Calculated properties

Compound  Symmetry  Case  Theory  Result
Sr3LaFe4O12  Im-3m  neutral N interstitial, 40-atom cell  PBEsol  D(E) averaged from about 0.4 eV below to about 0.4 eV above E$_F$ 0.344 states/eV per atom; spin polarization around the Fermi energy -39.34 %; maximum local spin moment 2.746 μ_B
zinc mercury selenide ZnHgSe$_2$  Cm  -  r2SCAN  compression modulus 56 GPa